Calculated properties

## gaseous Sn(OtBu)2, name: bis(tert-butoxo)tin
ωB97M-V//ωB97X-D3(BJ) results
O 2p character of the orbital vacated on vertical ionization: 44 %
Sn 5s character of the orbital vacated on vertical ionization: 20 %
Sn 5p character of the orbital vacated on vertical ionization: 17 %
C 2p character of the orbital vacated on vertical ionization: 12 %
root-mean-square (RMS) radius of the orbital from which the electron is removed in vertical ionization: 2.1 Å

## the reaction CH3I* → CH3* + I* on Si-terminated Mo3Si(110)
r2SCAN+rVV10//rev-vdW-DF2 results
remark: the same calculation in rev-vdW-DF2 missed its lab check
ETS − EIS, with the adsorbed reactant as initial state: 0.85 eV
transition-state energy relative to the gas-phase reactant: 0.04 eV

## the gas-phase ion-pair formation e⁻ + Fe(CO)3(OH2) → Fe(CO)3⁻ + H2O⁺ + e⁻
PBE0-D3(BJ)//ωB97X-D3(BJ) results
remark: not checked against measurements; a ground state's spin is unsure
0 K thermochemical threshold energy: 11.58 eV

## reaction Si(CH3)(N(CH3)2)* → N(CH3)2* + SiCH3* on Mo(110)
rev-vdW-DF2 results
remark: not checked against measurements
ΔEr (each adsorbed species calculated separately): -0.54 eV

## reaction WOCl4(g) + 4 SiH3N(CH3)2(g) → WSi2(s) + 3 CH3NCH2(g) + 2 SiCl2(g) + HCN(g) + CO(g) + 10 H2(g)
ωB97M(2) with measured sublimation enthalpies and rev-vdW-DF2's formation energy of the solid results
remark: the same calculation in ωB97M-V missed its lab check
heat of reaction at 298 K (ΔH): 7.19 eV

## clean Ru(0001), reaction C2H5O* + H2O → EtOH + OH* at a full inhibitor layer of ethanol (bound by EtOH → C2H5O* + ½ H2; 5.7 per nm²), surface cell area 1.57 nm², p = 10 Pa
transition-state theory on r2SCAN+rVV10 results
remark: this method missed its lab check on layers' densities and losses; a barrierless path may exist; includes a rearrangement of the surface
Arrhenius activation energy for reaction from the adsorbed state (250 °C): 0.07 eV
log10(A / s⁻¹) for the reaction from the adsorbed state at 250 °C: 12.6
log10 of the rate constant from the adsorbed state in s⁻¹ at 250 °C: 11.9

## gas-phase reaction Ni(acac)2 + H2 → NiH(acac) + Hacac, acac: acetylacetonato
ωB97M(2)//PBE0-D3(BJ) results
remark: not checked against measurements; the saddle lies below the separated products; a ground state's spin is unsure; the products need a change of spin; oxidative addition wasn't searched
enthalpy of activation at 298 K (one step, relative to separated reactants): 127.0 kJ mol⁻¹

## α-cristobalite SiO2(101) with 4.9 single silanols per nm², Cl atom (in Cl3H2HfO3Zr; bonded to Zr; accepting an H bond from O; one of 3 alike) of the adsorbed product of the step Hf-O-H* + ZrCl4 → Hf-O-ZrCl3* + HCl (earlier: HfCl4 binds at O-H and loses Cl as HCl, then H2O replaces the grafted group's Cl with OH, releasing HCl (three times)), coverage 0.61 per nm²
r2SCAN on r2SCAN+rVV10 geometries results
remark: the product may have lower forms
Bader charge on Cl in the ground state: -0.66 e
Bader charge on core-ionised Cl, counting the hole's positive charge: 0.07 e
extra electrons in the adsorbate's Bader volumes with the core hole relative to the ground state (overestimate of charge transfer): 0.08
highest minus lowest initial-state Cl 2p3/2 core-level shift (CLS) among like atoms: 0.22 eV

## La3Al (#221), r2SCAN-relaxed structure
r2SCAN + spin-orbit coupling + Boltzmann transport with a constant mean free path results
remark: the same calculation in r2SCAN missed its lab check; the lattice has imaginary phonons at 295 K in one or more functionals
ordinary Hall coefficient for ωcτ ≪ 1 at 295 K (RH < 0 for electrons): -1.11 ×10⁻¹⁰ m³/C

## hydroxylated m-HfO2(-111) with 2.3 terminal and 2.3 bridging OH groups per nm², band of the skeletal bend at Mo bonded to five C and O (mixed with the skeletal bend at O bonded to C and Hf; the highest in wavenumber of 3 such; one mode per cell) at the reacting site after the step Mo(CO)6 → Mo(CO)5* + CO, 1.3 nm² surface cell
r2SCAN+rVV10 results
remark: not checked against measurements; the product may have lower forms
IR intensity per cell with the field normal to the surface: 38 km/mol

## free pair of neutral krypton and iridium atoms, lowest-lying state found, rV(r)/(Z_1Z_2) in atomic units
scalar-relativistic r2SCAN results
remark: not checked against measurements
interatomic screening function at 0.8 Å separation: 0.0118
interatomic screening function at 0.9 Å separation: 0.00821
interatomic screening function at 1 Å separation: 0.00570

## Yb:Hf0.5Zr0.5O2 in the antipolar Pbca phase, 6.25 cation% Yb, with compensating V_O on 1.56% of O sites, no applied stress, one SQS realization with cell contents Hf15Zr15Yb2O63
r2SCAN results
remark: not checked against measurements
shortest edge length of the pseudo-cubic unit cell: 5.039 Å
middle pseudocubic lattice parameter: 5.104 Å
longest pseudocubic lattice constant: 5.258 Å

## SiF3/MoSi2(110) (tetragonal phase, Mo/Si-terminated)
rev-vdW-DF2 results
adsorbate net charge from Bader charge analysis: -0.40 e
work function change upon adsorption at one adsorbate per 1.25 nm²: 0.93 eV
ω_max of the adsorbate (harmonic): 821 cm-1

## gas-phase dissociative electron attachment e⁻ + SnMe3(OiPr) → SnMe3 + OiPr⁻
B2GP-PLYP-D3(BJ)//ωB97X-D3(BJ) results
remark: not checked against measurements
0 K thermochemical threshold energy: 1.86 eV

## gas-phase reaction AsMe2(iBu) → AsMe2 + iBu
a collision-limit estimate on r2SCAN-D4//PBE0-D3(BJ) results
remark: not checked against measurements
upper-bound log10 k(p→∞) at 200 °C, with k in s⁻¹: -6.4
upper-bound log10 k(p→∞) at 300 °C, with k in s⁻¹: -1.8
upper-bound log10 k(p→∞) at 400 °C, with k in s⁻¹: 1.4

## amorphous indium-zinc oxide (1:3 In:Zn), Zn atom (with a share of the trapped electrons; neighbours O at 1.92 and 1.94 Å; nearest metal Zn at 2.39 Å; 1.74 Å from the defect) at an O vacancy holding one H (charge -1; as H on metal; the missing O was bonded to 1 In and 3 Zn; nearest metals Zn at 1.5 Å, Zn at 1.7 Å, Zn at 1.8 Å, Zn at 2.6 Å and Zn at 2.9 Å)
r2SCAN results
remark: a learned potential made the glass; metals trap two of the electrons, and in HSE06 such forms are almost never as stable as charge +1
change in s-orbital occupation in the atomic sphere relative to the same atom in the defect-free structure: 0.18